First-principles data

DFT (r2SCAN) run on Cu1 Nd1 Ni1 Si2 (I-4m2) (remark: 4f moments left out) finished: magnetization M = 0.0 μB per atom
hybrid DFT (HSE06) run on Ba2 Cl1 Cu1 O2 (R-3m) finished: computed Eg (direct) = 3.89 eV
DFT (r2SCAN) run on Mo5SiB2 T2 phase finished: ΔEf = -0.4 eV/atom
BEEF-vdW run on Au1 Mo6 S8 (R-3), compare: mixture finished: BEEF-vdW formation energy = -0.609 eV/atom, Bayesian error estimate for the energy of formation (BEEF-vdW) = 0.091 eV/atom, uncertainty in the energy above the competing-phase mixture = 43 meV/atom, ensemble probability of stability against decomposition into its competing phases = 4 %
r2SCAN-D4 run on SiH2BrI structure finished: U_latt = 49.4 kJ/mol, volume occupied by one mole = 72.6 cm³/mol
LDA (rigid bands) run on F/Si2/CN slab doped with 20×10¹² holes/cm² at a strain of +2% finished: electric-field-induced band gap shift = 4 meV, gate bias = -3.87 V, capacitance-equivalent thickness (CET) = 1.80 nm
DFT-PBE run on KTh2Si6 (P6/mmm) finished: density ρ = 5.56 g cm⁻³, energy relative to competing phases = 95 meV/atom, cohesive energy = 4.87 eV/atom, electronic density of states at the Fermi level N(EF) = 0.72 per eV per atom
hybrid DFT (HSE06) run on Bi1 Cl1 O2 Zn1 (Pmmn) finished: computed bandgap = 2.8 eV